Crystal & Symmetry & Case & Method & Calculated band gap [eV] & expt. \\
\hline
TiIrPdCu(110) & F$\bar{4}$3m & slab thickness = 10.7 Å & HSE06 hybrid DFT & 0.00 & - \\
Y3RhIn2Al3 & P-62m & (10-10) surface, 18.5 Å film & HSE12 & 0.00 & - \\
beta-quartz GeO$_{2}$ & P6$_{2}$22 & - & r2SCAN meta-GGA & 3.92 & GeO2 (rutile, P42/mnm): band gap = 4.6 eV \\
Zn$_{4}$HgSeTe$_{4}$ & P1 & - & B1WC & 1.52 & - \\
Y$_{4}$SiPTeSe & P2/m & - & HSE06 hybrid DFT & 0.00 & - \\
CaY$_{2}$Ru(110) & P4/mmm & slab thickness = 12.0 Å & HSE06 hybrid DFT & 0.00 & - \\
HfU$_{3}$N$_{4}$ & Pm$\bar{3}$m & - & HISS & 0.00 & - \\
HfZr$_{2}$(10$\bar{1}$0) & P6/mmm & slab thickness = 4.3 Å & HISS & 0.00 & bulk HfZr2 (phase not stated): band gap = 0 eV (a metal, no gap) \\